DFT results

r2SCAN meta-GGA run on YSc2In3Te4S2 [C2] finished: volume = 29 Å³ per atom
DFT-LDA run on CeFeGe3 [I4mm], at 5 GPa (remark: doubtful: the average over energy may be far from the value at the Fermi level itself, and can even change the other way) finished: density of states within about 0.2 eV of the Fermi level = 0.957 states/eV per atom
PBEsol+D3 run on Al2Te3 [Cc], at 2 GPa finished: calculated smallest direct gap = 1.404 eV [experimental value: Al2Te3 (hexagonal, P63mc) at ambient pressure: band gap 2.2 eV]
BEEF-vdW run on Ta2MoIr [P4/mmm] (remark: doubtful: differences from other cells or methods may come from unequal k-meshes, smearings or other settings) finished: lowest optical phonon at the zone centre (negative if imaginary) = 105.5 cm⁻¹